Computed values

transition state of the gas-phase reaction CoCp(CO)2 + SiH(OSiH3)3 → CoH(CO)2 + Si(OSiH3)3(cyclo[CHCHCHCHCH]), triplet path; second reactant: a molecular model of a hydride; surface modeled: silica by ωB97X-D3(BJ) → length of the Co-C bond being cleaved 2.17 Å, Co-C Mayer bond order (breaking bond) 0.77, length of the Si-H bond being cleaved 1.58 Å, Si-H Mayer bond order (breaking bond) 0.57, incipient Co–H bond distance 1.65 Å, forming-bond Co-H Mayer BO 0.36
vapor-phase conversion of Co(CH$_2$CHCH$_2$)(CO)$_3$ and SiH(CH$_3$)$_3$ into CoH(CO)$_3$ and Si(CH$_2$CHCH$_2$)(CH$_3$)$_3$ by exchange of ligands by ωB97X-D3(BJ) → Co–C interatomic distance for the bond that reacts in the first reactant 1.99 Å, Mayer bond order of the reacting Co-C bond in the first reactant 1.93, Co partial charge in the first reactant (Hirshfeld scheme) -0.02 e, separation between the Si and H atoms of the second reactant's reacting bond 1.49 Å, BO_Mayer(Si–H) of the reacting bond in reactant 2 0.94, Hirshfeld charge of the silicon atom in the second reactant 0.36 e